According to PET-MAD-S 1.6 (machine-learned potential), orthorhombic GaSc$_{3}$N$_{4}$ in Pmm2 has a V/N of 12.8 A^3/atom. According to GGA-PBEsol, rhombohedral Sc$_{2}$InGaO$_{6}$ in R3 has a V/N of 11.5 A^3/atom. At the SevenNet-l3i5 (machine-learned potential) level, rhombohedral LuTiB$_{2}$O$_{6}$ in R-3 shows a V/N of 10.5 A^3/atom. At the MACE-MPA-0+D3(BJ) (machine-learned potential) level, monoclinic MoSTe in Cm shows a V/N of 21.6 A^3/atom.